Simulation summary

RPBE ΔSCF on r²SCAN+rVV10 geometries gives a surface Ni atom (bonded to 4 Si, and to Cl of the adsorbate; 0.1 Å above the adsorbate-free surface's top heavy atom) beside reacted BCl3 (split into BCl2 (on Ni and Si) and Cl (on Si)) on bare Pnma-NiSi(010) (shortest cell edge along b) (surface coverage 0.89 nm⁻²) (remark: its lab check passed, but had no case like this; the thin slab distorts; the surface is metastable, as it has a lower form; its calibration, in a metal, may not carry over; other products may be lower) a Ni 2p3/2 BE (vs. EF, one-point calibration to experiment) of 852.72 eV.

RPBE ΔSCF on r²SCAN+rVV10 geometries gives a surface Ni atom (bonded to 6 Al and 4 Ni, and to Br of the adsorbate; 0.2 Å below the adsorbate-free surface's top heavy atom; one of 2 alike) beside reacted HBr (split into Br (on Al and Ni) and H (on Ni)) on bare NiAl(110) (coverage 1.08 per nm²) (remark: its lab check passed, but had no case like this; other products may be lower) a Ni 2p3/2 BE (vs. EF, one-point calibration to experiment) of 852.52 eV and a Ni 2p3/2 core-level shift with respect to the substrate line of -0.36 eV.